Simulation summary

When a neutral Al-on-Ru antisite (site 2 of 2) in Ru3CoNi2Al6 (I4/mmm) (24-atom cell) is calculated with DFT-PBEsol, the density of states within about 0.4 eV of the Fermi energy is 0.368 states/eV per atom. We ran MS-B86bl on Ca₆As₃O₂ (#139) and found that its density of states within about 0.4 eV of the Fermi energy is 0.518 states/eV per atom. When a neutral cobalt-on-hafnium antisite defect (Co_Hf) in HfCoSn (#190) (36-atom supercell) is calculated with DFT-PBEsol, the density of states within about 0.4 eV of the Fermi energy is 0.581 states/eV per atom, the spin polarization near the Fermi level is -6.49 %, the net spin magnetisation per cell is 1.911 μ_B and the maximum atom-resolved spin moment is 1.433 μ_B. When Ti4CrGa3 (I4/mmm) is calculated with DFT-HSE06, the density of states within about 0.4 eV of the Fermi energy is 0.522 states/eV per atom. When Hg substituting for Zn (site 3 of 3) in Ba4PdZn3 (Pmm2) (1 in 12) is calculated with r2SCAN+SOC, the density of states within about 0.4 eV of the Fermi energy is 0.816 states/eV per atom. When Y₁₀CdAg (#139) is calculated with DFT-PBEsol, the density of states within about 0.4 eV of the Fermi energy is 1.407 states/eV per atom, the modulus of rigidity (Hill average) is 25.17 GPa, the VRH Young's modulus is 63.97 GPa, the ω_max(Γ) of the simulation cell is 151.2 cm^-1, the mixing enthalpy with respect to P4/mmm Y₅Ag and P4/mmm Y₅Cd is 2.356 meV atom⁻¹ and the νH is 0.271. When RuIn₂ (#123) is calculated with DFT-r2SCAN, the density of states within about 0.4 eV of the Fermi energy is 0.446 states/eV per atom. When lead on the aluminum site (Pb_Al) (site 1 of 3) in Ca₂MgAu₃Al₄ (#21) (1/12 substitution) is calculated with DFT-r2SCAN, the density of states within about 0.4 eV of the Fermi energy is 0.464 states/eV per atom. We ran r2SCAN+rVV10 on a neutral chromium vacancy defect (Vac_Cr) (site 3 of 3) in Ti₃Cr₃CN₅ (#156) (48-atom supercell) (remark: not the ground state) and found that its density of states within about 0.4 eV of the Fermi energy is 0.419 states/eV per atom, its spin polarization near the Fermi level is 44.76 %, its net spin magnetisation per cell is 28.28 μ_B and its maximum atom-resolved spin moment is 2.542 μ_B. We ran DFT (LDA) on MoAl₅ (#182) and found that its density of states within about 0.4 eV of the Fermi energy is 0.203 states/eV per atom. When Hf₃Fe₂Cu (#123) is calculated with v2-sregTM, the density of states within about 0.4 eV of the Fermi energy is 0.591 states/eV per atom. When nitrogen on the carbon site (N_C) (6-fold site) in trichromium dicarbide (#63) (1/12 substitution) is calculated with r2SCAN+rVV10, the density of states within about 0.4 eV of the Fermi energy is 0.732 states/eV per atom. We ran DFT-r2SCAN on Ba3SrMg8 (R3m) and found that its density of states within about 0.4 eV of the Fermi energy is 0.833 states/eV per atom. We ran r2SCAN+D3(BJ) on ZrMoS₂Te₂ (#8) and found that its density of states within about 0.4 eV of the Fermi energy is 0.588 states/eV per atom. When a neutral argon interstitial defect (Arᵢ) in CaMgCu (#57) (24-atom supercell) is calculated with DFT-PBEsol, the density of states within about 0.4 eV of the Fermi energy is 0.511 states/eV per atom. We ran DFT-r2SCAN on CaLaAg₄Si₄ (#123) and found that its density of states within about 0.4 eV of the Fermi energy is 0.265 states/eV per atom. When AgCu3Zn4 (P4/mmm) is calculated with DFT-r2SCAN, the density of states within about 0.4 eV of the Fermi energy is 0.241 states/eV per atom. We ran r2SCAN+rVV10 on a neutral nitrogen-on-carbon antisite defect (N_C) (site 4 of 6) in Ti₅Nb₂C₆N (#1) (28-atom supercell) and found that its density of states within about 0.4 eV of the Fermi energy is 0.290 states/eV per atom. We ran optB88-vdW on a neutral tin vacancy defect (Vac_Sn) (site 2 of 6) in Sn₆GeSi₅ (#6) (24-atom supercell) and found that its density of states within about 0.4 eV of the Fermi energy is 0.227 states/eV per atom. We ran r2SCAN+rVV10 on lutetium on the scandium site (Lu_Sc) in Sc₂PtPd (#123) (1/16 substitution) and found that its density of states within about 0.4 eV of the Fermi energy is 0.589 states/eV per atom. We ran DFT-HSE06 on Nb₃Au₂ (#139) and found that its density of states within about 0.4 eV of the Fermi energy is 0.500 states/eV per atom. We ran DFT-PBEsol on Pd substituting for Pt in PtZn3 (I4/mmm) (1 in 9) and found that its density of states within about 0.4 eV of the Fermi energy is 0.228 states/eV per atom. When gold on the palladium site (Au_Pd) (12-fold site) in SrPd₃P (#12) (1/18 substitution) is calculated with WC, the density of states within about 0.4 eV of the Fermi energy is 0.407 states/eV per atom. When Pt₆CuIn (#123) is calculated with DFT-HSE06 (remark: doubtful: the average over energy may be far from the value at the Fermi level itself, and can even change the other way), the density of states within about 0.4 eV of the Fermi energy is 0.619 states/eV per atom. When C substituting for S in TiS (P-6m2) (1 in 27) is calculated with HSE12s, the density of states within about 0.4 eV of the Fermi energy is 0.213 states/eV per atom. When barium on the lanthanum site (Ba_La) in LaIr₂Zn₂B (#123) (1/4 substitution) is calculated with DFT-HSE06, the density of states within about 0.4 eV of the Fermi energy is 0.268 states/eV per atom. We ran DFT (LDA) on Sb substituting for Te in NpAsTe (P4/nmm) (12.5% Sb) and found that its density of states within about 0.4 eV of the Fermi energy is 2.302 states/eV per atom, its spin polarization near the Fermi level is 88.28 %, its net spin magnetisation per cell is 27.7 μ_B and its maximum atom-resolved spin moment is 3.321 μ_B. When BaCaMnCoO₅ (#139) is calculated with N12, the density of states within about 0.4 eV of the Fermi energy is 0.432 states/eV per atom, the spin polarization near the Fermi level is -26.45 % and the maximum atom-resolved spin moment is 2.981 μ_B. When barium on the strontium site (Ba_Sr) in SrPdAgSi₂ (#119) (1/5 substitution) is calculated with MGGAC, the density of states within about 0.4 eV of the Fermi energy is 0.407 states/eV per atom. We ran DFT-HSE06 on aluminum on the germanium site (Al_Ge) in YZrGe (#139) (1/10 substitution) and found that its density of states within about 0.4 eV of the Fermi energy is 0.858 states/eV per atom. We ran DFT-HSE06 on a neutral copper-on-rhodium antisite defect (Cu_Rh) (next to 6 Al and 2 Cu) in Rh₆CuAl₅ (#12) (36-atom supercell) and found that its density of states within about 0.4 eV of the Fermi energy is 0.142 states/eV per atom. We ran DFT-PBEsol on rhodium on the cobalt site (Rh_Co) (next to 9 Co and 3 Fe) in Fe₂Co₃Ni₂ (#160) (Rh doping level: 16.7%) and found that its density of states within about 0.4 eV of the Fermi energy is 1.258 states/eV per atom, its spin polarization near the Fermi level is -35.48 %, its net spin magnetisation per cell is 20.04 μ_B and its maximum atom-resolved spin moment is 2.538 μ_B.